Simulation summary

Task: estimate the HSE06 with spin-orbit coupling result for cinnabar-type HgTe.
Answer: excess of the least direct gap over the band gap with spin-orbit coupling in HSE06 0.05 eV